First-principles data

Task: estimate the PBEsol on r2SCAN geometries result for amorphous W36Si14N50 with one W atom replaced by Si (site-averaged) (remark: not checked against measurements; a learned potential made the glass; the glass settled further at some sites; some hops differ from the host atom's; sites were chosen for an easy hop of the host's atom).
Answer: energy gained on bringing a W vacancy from far away to a neighbouring site 0.45 eV

Task: estimate the RPBE on r2SCAN geometries result for Bi on W's site in amorphous WN (mean over sites) (remark: not checked against measurements; a learned potential made the glass; some hops differ from the host atom's; only 2 sites gave a value; sites were chosen for an easy hop of the host's atom).
Answer: energy gained on bringing a W vacancy from far away to a neighbouring site 0.87 eV

Q: What does RPBE on r2SCAN geometries give for amorphous W2N with one W atom replaced by Mo (site-averaged) (remark: not checked against measurements; a learned potential made the glass; sites were chosen for an easy hop of the host's atom)?
A: The energy gained on bringing a W vacancy from far away to a neighbouring site is 0.03 eV, the barrier to jump into a neighbouring W vacancy is 1.38 eV and the activation energy of the vacancy hop relative to that of W itself (difference in barriers minus vacancy binding) is -0.25 eV.

Q: What does DFT (r2SCAN) give for amorphous Ni55W45 with one W atom replaced by Rh (site-averaged) (remark: not checked against measurements; a learned potential made the glass; only 1 site gave a value; sites were chosen for an easy hop of the host's atom)?
A: The energy gained on bringing a W vacancy from far away to a neighbouring site is 0.12 eV and the barrier to jump into a neighbouring W vacancy is 0.58 eV.

Q: What does DFT (r2SCAN) give for Ru on W's site in amorphous W50Si20N30 (mean over sites) (remark: not checked against measurements; a learned potential made the glass; sites were chosen for an easy hop of the host's atom)?
A: The energy gained on bringing a W vacancy from far away to a neighbouring site is 0.22 eV, the barrier to jump into a neighbouring W vacancy is 1.31 eV and the activation energy of the vacancy hop relative to that of W itself (difference in barriers minus vacancy binding) is -0.36 eV.

Task: estimate the RPBE on r2SCAN geometries result for Rh on W's site in amorphous W2N (mean over sites) (remark: not checked against measurements; a learned potential made the glass; sites were chosen for an easy hop of the host's atom).
Answer: energy gained on bringing a W vacancy from far away to a neighbouring site 0.06 eV, barrier to jump into a neighbouring W vacancy 1.54 eV and activation energy of the vacancy hop relative to that of W itself (difference in barriers minus vacancy binding) -0.11 eV

Task: estimate the DFT (r2SCAN) result for amorphous WN with one W atom replaced by Hf (site-averaged) (remark: not checked against measurements; a learned potential made the glass; sites were chosen for an easy hop of the host's atom).
Answer: energy gained on bringing a W vacancy from far away to a neighbouring site -0.04 eV, barrier to jump into a neighbouring W vacancy 0.67 eV and activation energy of the vacancy hop relative to that of W itself (difference in barriers minus vacancy binding) -0.50 eV

Q: What does RPBE on r2SCAN geometries give for amorphous W2N with one W atom replaced by Nb (site-averaged) (remark: not checked against measurements; a learned potential made the glass; sites were chosen for an easy hop of the host's atom)?
A: The energy gained on bringing a W vacancy from far away to a neighbouring site is 0.10 eV.

Task: estimate the PBEsol on r2SCAN geometries result for amorphous W50Si20N30 with one W atom replaced by Ir (site-averaged) (remark: not checked against measurements; a learned potential made the glass; the glass settled further at some sites; sites were chosen for an easy hop of the host's atom).
Answer: energy gained on bringing a W vacancy from far away to a neighbouring site 0.24 eV

Q: What does PBEsol on r2SCAN geometries give for Ta on W's site in amorphous WSi2 (mean over sites) (remark: not checked against measurements; a learned potential made the glass; sites were chosen for an easy hop of the host's atom)?
A: The energy gained on bringing a W vacancy from far away to a neighbouring site is -0.10 eV, the barrier to jump into a neighbouring W vacancy is 1.82 eV and the activation energy of the vacancy hop relative to that of W itself (difference in barriers minus vacancy binding) is -0.42 eV.

Task: estimate the PBEsol on r2SCAN geometries result for amorphous W2C with one W atom replaced by Al (site-averaged) (remark: not checked against measurements; a learned potential made the glass; only 1 site gave a value; sites were chosen for an easy hop of the host's atom).
Answer: energy gained on bringing a W vacancy from far away to a neighbouring site -0.76 eV, barrier to jump into a neighbouring W vacancy 0.47 eV and activation energy of the vacancy hop relative to that of W itself (difference in barriers minus vacancy binding) 0.28 eV

Q: What does PBEsol on r2SCAN geometries give for Mo on W's site in amorphous W50Si20N30 (mean over sites) (remark: not checked against measurements; a learned potential made the glass; sites were chosen for an easy hop of the host's atom)?
A: The energy gained on bringing a W vacancy from far away to a neighbouring site is 0.02 eV, the barrier to jump into a neighbouring W vacancy is 1.14 eV and the activation energy of the vacancy hop relative to that of W itself (difference in barriers minus vacancy binding) is -0.14 eV.

Task: estimate the RPBE on r2SCAN geometries result for amorphous WSi2 with one W atom replaced by Ru (site-averaged) (remark: not checked against measurements; a learned potential made the glass; sites were chosen for an easy hop of the host's atom).
Answer: energy gained on bringing a W vacancy from far away to a neighbouring site 0.19 eV, barrier to jump into a neighbouring W vacancy 2.00 eV and activation energy of the vacancy hop relative to that of W itself (difference in barriers minus vacancy binding) -0.55 eV

Q: What does DFT (r2SCAN) give for amorphous W4N with one W atom replaced by Ag (site-averaged) (remark: not checked against measurements; a learned potential made the glass; only 2 sites gave a value; sites were chosen for an easy hop of the host's atom)?
A: The energy gained on bringing a W vacancy from far away to a neighbouring site is 0.43 eV, the barrier to jump into a neighbouring W vacancy is 0.24 eV and the activation energy of the vacancy hop relative to that of W itself (difference in barriers minus vacancy binding) is -1.13 eV.

Q: What does PBEsol on r2SCAN geometries give for amorphous W4N with one W atom replaced by Au (site-averaged) (remark: not checked against measurements; a learned potential made the glass; only 2 sites gave a value; sites were chosen for an easy hop of the host's atom)?
A: The energy gained on bringing a W vacancy from far away to a neighbouring site is 0.45 eV, the barrier to jump into a neighbouring W vacancy is 0.48 eV and the activation energy of the vacancy hop relative to that of W itself (difference in barriers minus vacancy binding) is -0.81 eV.

Q: What does PBEsol on r2SCAN geometries give for amorphous Ru46W28N26 with one W atom replaced by Al (site-averaged) (remark: not checked against measurements; a learned potential made the glass; only 1 site gave a value; sites were chosen for an easy hop of the host's atom)?
A: The energy gained on bringing a W vacancy from far away to a neighbouring site is 0.34 eV.

Q: What does DFT (r2SCAN) give for amorphous W2N with one W atom replaced by Ag (site-averaged) (remark: not checked against measurements; a learned potential made the glass; sites were chosen for an easy hop of the host's atom)?
A: The energy gained on bringing a W vacancy from far away to a neighbouring site is 0.14 eV.

Task: estimate the DFT (r2SCAN) result for amorphous W2N with one W atom replaced by Ru (site-averaged) (remark: not checked against measurements; a learned potential made the glass; sites were chosen for an easy hop of the host's atom).
Answer: energy gained on bringing a W vacancy from far away to a neighbouring site 0.07 eV, barrier to jump into a neighbouring W vacancy 1.63 eV and activation energy of the vacancy hop relative to that of W itself (difference in barriers minus vacancy binding) -0.12 eV

Task: estimate the PBEsol on r2SCAN geometries result for amorphous W2N with one W atom replaced by Al (site-averaged) (remark: not checked against measurements; a learned potential made the glass; some hops don't start from their lowest state; sites were chosen for an easy hop of the host's atom).
Answer: energy gained on bringing a W vacancy from far away to a neighbouring site 0.01 eV

Q: What does RPBE on r2SCAN geometries give for amorphous W64B20N16 with one W atom replaced by Cu (site-averaged) (remark: not checked against measurements; a learned potential made the glass; only 2 sites gave a value; sites were chosen for an easy hop of the host's atom)?
A: The energy gained on bringing a W vacancy from far away to a neighbouring site is 0.17 eV, the barrier to jump into a neighbouring W vacancy is 0.31 eV and the activation energy of the vacancy hop relative to that of W itself (difference in barriers minus vacancy binding) is -0.53 eV.

Task: estimate the RPBE on r2SCAN geometries result for amorphous W2N with one W atom replaced by Pt (site-averaged) (remark: not checked against measurements; a learned potential made the glass; some hops differ from the host atom's; sites were chosen for an easy hop of the host's atom).
Answer: energy gained on bringing a W vacancy from far away to a neighbouring site 0.06 eV

Task: estimate the RPBE on r2SCAN geometries result for amorphous W2N with one W atom replaced by B (site-averaged) (remark: not checked against measurements; a learned potential made the glass; some hops differ from the host atom's; only 1 site gave a value; sites were chosen for an easy hop of the host's atom).
Answer: energy gained on bringing a W vacancy from far away to a neighbouring site 0.10 eV and activation energy of the vacancy hop relative to that of W itself (difference in barriers minus vacancy binding) -0.12 eV

Task: estimate the RPBE on r2SCAN geometries result for amorphous W2N with one W atom replaced by Pd (site-averaged) (remark: not checked against measurements; a learned potential made the glass; sites were chosen for an easy hop of the host's atom).
Answer: energy gained on bringing a W vacancy from far away to a neighbouring site 0.05 eV

Q: What does DFT (r2SCAN) give for amorphous W64B20N16 with one W atom replaced by Ir (site-averaged) (remark: not checked against measurements; a learned potential made the glass; sites were chosen for an easy hop of the host's atom)?
A: The energy gained on bringing a W vacancy from far away to a neighbouring site is 0.12 eV, the barrier to jump into a neighbouring W vacancy is 0.84 eV and the activation energy of the vacancy hop relative to that of W itself (difference in barriers minus vacancy binding) is -0.17 eV.

Q: What does DFT (r2SCAN) give for amorphous W2C with one W atom replaced by Si (site-averaged) (remark: not checked against measurements; a learned potential made the glass; only 2 sites gave a value; sites were chosen for an easy hop of the host's atom)?
A: The energy gained on bringing a W vacancy from far away to a neighbouring site is -0.85 eV, the barrier to jump into a neighbouring W vacancy is 0.65 eV and the activation energy of the vacancy hop relative to that of W itself (difference in barriers minus vacancy binding) is 0.81 eV.

Q: What does PBEsol on r2SCAN geometries give for amorphous WN with one W atom replaced by Zr (site-averaged) (remark: not checked against measurements; a learned potential made the glass; sites were chosen for an easy hop of the host's atom)?
A: The energy gained on bringing a W vacancy from far away to a neighbouring site is -0.15 eV, the barrier to jump into a neighbouring W vacancy is 0.60 eV and the activation energy of the vacancy hop relative to that of W itself (difference in barriers minus vacancy binding) is -0.44 eV.

Task: estimate the DFT (r2SCAN) result for amorphous W2N with one W atom replaced by Y (site-averaged) (remark: not checked against measurements; a learned potential made the glass; some hops differ from the host atom's; sites were chosen for an easy hop of the host's atom).
Answer: energy gained on bringing a W vacancy from far away to a neighbouring site 1.38 eV

Task: estimate the DFT (r2SCAN) result for Rh on W's site in amorphous Ta40W35Si25 (mean over sites) (remark: not checked against measurements; a learned potential made the glass; only 2 sites gave a value; sites were chosen for an easy hop of the host's atom).
Answer: energy gained on bringing a W vacancy from far away to a neighbouring site 0.23 eV, barrier to jump into a neighbouring W vacancy 1.22 eV and activation energy of the vacancy hop relative to that of W itself (difference in barriers minus vacancy binding) -0.57 eV

Task: estimate the RPBE on r2SCAN geometries result for amorphous W2N with one W atom replaced by K (site-averaged) (remark: not checked against measurements; a learned potential made the glass; only 1 site gave a value; sites were chosen for an easy hop of the host's atom).
Answer: energy gained on bringing a W vacancy from far away to a neighbouring site 1.59 eV

Q: What does PBEsol on r2SCAN geometries give for Ir on W's site in amorphous Ni55W45 (mean over sites) (remark: not checked against measurements; a learned potential made the glass; only 1 site gave a value; sites were chosen for an easy hop of the host's atom)?
A: The energy gained on bringing a W vacancy from far away to a neighbouring site is 0.03 eV and the barrier to jump into a neighbouring W vacancy is 0.73 eV.

Q: What does PBEsol on r2SCAN geometries give for amorphous WN with one W atom replaced by Nb (site-averaged) (remark: not checked against measurements; a learned potential made the glass; sites were chosen for an easy hop of the host's atom)?
A: The energy gained on bringing a W vacancy from far away to a neighbouring site is -0.15 eV, the barrier to jump into a neighbouring W vacancy is 0.93 eV and the activation energy of the vacancy hop relative to that of W itself (difference in barriers minus vacancy binding) is -0.12 eV.